Calculated properties

At the DFT-PBE level, the (11-20) surface plane of hexagonal lithium niobite (space group No. 194) (5.7 Å film) shows a CBM depth below vacuum of 2.78 eV.

According to DFT-PBE, the (100) surface of ε-Ti2N (space group P42/mnm) (7.4 Å film) has a surface energy γ of 2.72 J/m^2.

At the r²SCAN+rVV10 level, a sheet of AlBr3 (space group C2/m) (1 layer) shows a cleavage energy E_cl of 0.20 J/m^2.

According to DFT-PBEsol, orthorhombic Hg5STe4 (space group No. 44) has an a-axis lattice constant of 4.531 Å, a lattice parameter b of 22.64 Å, a cell parameter along the c axis of 6.353 Å, a D_calc of 7.874 g cm⁻³, an average nearest-neighbor distance of 2.707 Å and a shortest interatomic distance of 2.563 Å.

According to DFT-PBEsol, the (010) surface of RuGeO4 (space group Cmmm) (6.3 Å film) has a work function of 6.11 eV.

According to DFT-PBEsol, a neutral vacancy on the oxygen sublattice (V_O) in hexagonal KCaCO3F (space group No. 187) (28-atom cell, from the pure elements) (remark: doubtful: it includes the strain energy of another functional's geometry) has a formation energy E_f of 4.86 eV.

According to SCAN, nitrogen on the carbon site (N_C) (site 3 of 6) in trigonal TiSiC2 (space group No. 156) (16.7% N) (remark: doubtful) has a total magnetization of the cell of 0.202 μ_B and a largest local magnetic moment (spin contribution) of 0.126 μ_B.

At the DFT-r2SCAN level, a neutral Al vacancy (next to 4 As) in Al5PAs4 (space group I-4) (30-atom cell, from the pure elements) (remark: doubtful: it includes the strain energy of another functional's geometry) shows a formation energy E_f of 4.80 eV.

According to MACE-MPA-0 (machine-learned potential), chlorine on the selenium site (Cl_Se) in tiemannite (mercury selenide) (1 in 16) has a substitutional energy of -0.47 eV.

According to DFT-PBE, rhombohedral NiAlO3 (space group No. 148) has an average DOS within approximately ±0.4 eV of the Fermi level of 0.408 states/eV per atom, a degree of spin polarisation around E_F of 99.18 % and a largest local magnetic moment (spin contribution) of 0.847 μ_B.

According to SevenNet-l3i5 (machine-learned potential), a neutral native nitrogen interstitial (N_i) in rock-salt hafnium nitride (space group No. 225) (32-atom cell, N-rich) has a formation energy E_f of 2.27 eV.

According to DFT (LDA), the (11-20) surface plane of LiNbO3-type zinc metastannate (space group No. 161) (10.7 Å film) has an IP of 7.09 eV.